Computed values

When a Zn atom (neighbours O at 1.90, 2.03, 2.06 and 2.20 Å; H at 1.73 Å; nearest metal Zn at 2.93 Å; 1.73 Å from the defect) at interstitial H (charge -1; as H on metal; nearest metals Zn at 1.7 Å, Zn at 1.9 Å, In at 2.3 Å, Ga at 2.4 Å and Zn at 3.1 Å) in amorphous oxide with a metal composition of In:Ga:Zn = 5:1:3 is calculated with r2SCAN (remark: not checked against measurements; a learned potential made the glass; usually not the lowest form at this charge; without the cell's charged background, about 0.2 eV higher per unit of positive charge; with the core hole its sign may differ), the initial-state ΔBE(Zn 1s) vs. the Zn mean in the defect-free film is 0.24 eV and the initial-state ΔBE(Zn 1s) vs. the same atom without the defect is 0.04 eV.
When the adsorbed product of the step (O)2AlCl* + H2O → (O)2Al(OH)* + HCl (earlier: AlCl3 monomer binds at O-H and loses Cl as HCl, then the grafted group loses Cl as HCl to another O-H) on hydroxylated α-Al2O3(0001) termination with 15.3 μ-OH/nm² (areal coverage of 0.73 per square nanometer) is calculated with r²SCAN on r²SCAN+rVV10 geometries (remark: the product may have lower forms), the adsorbate-induced vacuum level shift relative to the adsorbate-free surface is 0.59 eV.
We ran r²SCAN+rVV10 on rev-vdW-DF2 geometries on an ordered monolayer of the silanetriol C11H26O3Si (O-H* + R-Si(OH)3 → O-Si(OH)2R* + H2O, R = undecyl) on (0001) face of 4H-SiC fully covered with OH, one on each surface Si atom (remark: not checked against measurements; on the hexagonally stacked one of this polytype's two terraces; the silanes aren't cross-linked; a small difference, which magnifies errors) and found that its ΔE per added molecule (3.49 → 4.07 molecules/nm², ΔE < 0 favorable) is -1.6 eV and its ΔE per added molecule (4.07 → 4.88 molecules/nm², ΔE < 0 favorable) is 2.3 eV.
When Ag at the In position (Ag_{In}) in indium(III) nitride (InN) (Δμ_i = 0 for all elements, relative to the elemental phases) is calculated with rev-vdW-DF2 with HSE06 band edges (remark: an unsure finite-size correction; not checked against measurements), the energy of defect formation with the Fermi level at the gap centre is 3.98 eV and the preferred defect charge q with the electron chemical potential at mid-gap is 2 e.
When La on Hf's site next to W on Hf's site in HfZrO4 (Pc) (polar orthorhombic phase, Hf and Zr in alternate (001) planes, charge +1, atom: W with 7 O at 1.81 to 2.23 Å, part of the defect) is calculated with HSE06 ΔSCF on r²SCAN geometries (remark: such values missed their lab check, which had only other elements), the W 4f XPS chemical shift vs. W on the Hf site (q = +2) is -0.18 eV.
When a random O atom in amorphous oxide with a metal composition of In:Ga:Zn = 1:3:2 (pristine structure) is calculated with LAK with a full core hole on r²SCAN geometries (remark: such values missed their lab check; a learned potential made the glass), the O K-edge XAS centroid (528–548 eV, 1 eV broadening, calibrated to the measured ZnO peak, averaged over 64 sites) is 538.64 eV, the centre of gravity of the oxygen K-edge X-ray absorption from 528 to 548 eV, with 1 eV broadening and the energy scale set by the measured ZnO peak, smallest of 64 site values is 538.17 eV, the center of gravity of the O K-edge absorption spectrum between 528 and 548 eV (broadened by 1 eV, calibrated against the measured peak of ZnO, highest of 64 sites) is 539.31 eV, the 1σ of the O K-edge XANES centroid (N = 64 sites) is 0.23 eV, the centroid of the O K-edge X-ray absorption spectrum from 528 to 548 eV, broadened by 1 eV, aligned to the experimental peak of ZnO and averaged over the 17 O sites coordinated by 2 Ga and 1 Zn is 538.71 eV and the 7-site mean of the normalised first moment M_1/M_0 of the O K-edge XAS for absorbers bonded to 3 Ga (528–548 eV integration window, 1 eV broadening, calibrated against the measured ZnO peak) is 538.76 eV.
We ran one-shot HSE06 on r²SCAN+rVV10 orbitals and geometries on an unsupported (011) nanosheet comprising 8 cationic layers of orthorhombic Pca21-HfO2 (c-axis polarization, 3 H2O added to each side of the slab, in-plane cell area 37 Å²) (remark: not checked against measurements; the bare film is only metastable; sensitive to the arrangement of H) and found that its ionisation potential shift relative to the clean slab (measured from the bulk valence band maximum, averaged over the two faces) is 0.32 eV.
We ran r²SCAN molecular dynamics on the recoil ejection of Mg from the surface of F-modified MgO(100) (O → 2 F, 2.8 per nm²), initially bare (single trajectory, topmost Mg bonded to 4 F atoms of the slab and given 16.22 eV of kinetic energy along the outward normal, 1.41 nm² supercell, T = 0 K) and found that its maximum restoring force on the Mg atom is 6.67 eV/Å, its upward shift of the magnesium atom where the force is largest is 1.61 Å, its outgoing angle θ_out measured from the normal as the Mg gets clear of the surface is 0 degrees, its tangential kinetic energy of the magnesium atom as it breaks free of the surface is 0.00 eV, its E_kin of the slab at the instant the ejected Mg clears the surface is 1.81 eV and its maximum atomic displacement in the slab as the Mg atom clears the surface is 0.56 Å.
We ran rev-vdW-DF2 on the band of the O-H stretch of hydrogen-bonded OH bonded to Si (the higher in wavenumber of 2 such; one mode per cell) at the reacting site after the step Hf-O-H* + AlMe3 → Hf-O-AlMe2* + CH4 (earlier: HfCl4 binds at O-H and loses Cl as HCl, then H2O replaces the grafted group's Cl with OH, releasing HCl (three times)) on α-cristobalite SiO2(101) with a single-silanol density of 4.9 nm⁻² (A_cell = 1.6 nm²) (remark: the product may have lower forms) and found that its average length of the bonds undergoing the stretching vibration is 0.986 Å.
When an O atom (bonded to H and C, and to Zn of the surface; donating an H bond to S) of intact adsorbed EtOH on bare zinc-blende ZnS(110) (coverage 0.82 per nm²) is calculated with r²SCAN on r²SCAN+rVV10 geometries, the atoms-in-molecules (AIM) charge on O in the ground state is -1.23 e, the net Bader charge of the core-ionized oxygen atom, core-hole charge included is -0.79 e and the Bader electron gain ΔN of the adsorbate in response to core ionization (overestimates the transferred charge) is 0.19.
We ran RPBE on r²SCAN geometries on interstitial Ge in amorphous Ta4N (seeded in the largest open-volume sites and relaxed, site-averaged) (remark: the same calculation in r2SCAN missed its lab check; a learned potential made the glass; other atoms move most in some hops; single hops understate the barrier to diffusion) and found that its minimum migration energy for one hop is 1.94 eV and its E_sol at the saddle point of the easiest hop, referenced to bulk Ge is 1.05 eV.
We ran HSE06 on As at the Se position (As_{Se}) in zinc(II) selenide (ZnSe) (ground-state structure at each charge state q) (remark: not checked against measurements) and found that its ΔE_f (q = 0) at a hydrostatic volume change ΔV/V_0 = -1.5% is 12 meV, its ΔE_f (q = 0) at a hydrostatic volume change ΔV/V_0 = +1.5% is -14 meV, its strain-induced change in formation energy of the defect in charge state 0, most favourable orientation, (001) biaxial strain of -2% is -39 meV, its strain-induced change in formation energy of the defect in charge state 0, most favourable orientation, (001) biaxial strain of +2% is -58 meV, its strain-induced shift in formation energy for the lowest-energy defect orientation, uniaxial stress along [110], -1% strain, q = 0 is -22 meV and its strain-induced shift in formation energy for the lowest-energy defect orientation, uniaxial stress along [110], +1% strain, q = 0 is -16 meV.
We ran r2SCAN on Mg migration along the Σ9 (221)[1-10] symmetrical tilt grain boundary in fcc Rh (remark: this method missed its lab check) and found that its segregation energy from the Rh lattice interior, most stable bulk site as reference (negative = stable segregation) is -0.18 eV.
We ran r2SCAN on H at the P position (H_{P}) in cubic GaAl3P4 (P-43m, #215) (alloy with an ordered atomic arrangement) and found that its nearest-neighbour H–Al distance, charge state 0 is 1.80 Å, its off-center displacement of H (charge state 0) is 1.29 Å, its nearest-neighbour H–Al distance, charge state -1 is 1.70 Å, its off-center displacement of H (charge state -1) is 1.29 Å, its nearest-neighbour H–Al distance, charge state -2 is 1.67 Å and its off-center displacement of H (charge state -2) is 1.65 Å.
We ran rev-vdW-DF2//r²SCAN+rVV10 on a neutral Sb atom on Si's site in clean As-terminated Si(001)-(2×1) (lateral cell area of 2.36 nm²) (remark: r2SCAN+rVV10 missed its lab check) and found that its layer-9-to-layer-2 segregation energy, negative values favour segregation is -0.32 eV, its ΔE_seg (L9 → L3, trough site between dimer rows), <0 favourable is -0.11 eV, its segregation energy from the ninth to the fourth atomic layer (between the dimer rows), negative if favourable is -0.10 eV, its ΔE_seg (L9 → L4, sub-dimer-row site), <0 favourable is 0.15 eV and its E(layer 6) − E(layer 9) is 0.00 eV.
We ran PBE0-D3(BJ) on r²SCAN+rVV10 geometries on the reaction La-O + HCl → La-Cl + H-O of one molecule with one La-O bond in amorphous La2O3 (at one 2.82 Å bond picked as typical, with the attacked La bonded to 6 O, and the leaving O to 5 La at angles of 81°, 85°, 93° and 175° to the bond) (remark: a learned potential made the glass; the molecule falls apart with no barrier; the attacked bond doesn't fully break) and found that its calculated zone-centre energy gap of the cell at the product geometry is 5.72 eV.